Computed values

Q: What does DFT-PBEsol give for the (010) surface plane of Ta2S5 (space group Pmmn) (22.5 Å film)?
A: The vacuum work function is 5.4 eV.

Q: What does DFT (LDA) give for the (100) surface plane of rutile VO2 (4.5 Å film)?
A: The mean NN distance is 1.770 Å, the film thickness (nucleus to nucleus) is 4.185 Å and the shortest nearest-neighbor distance is 1.767 Å.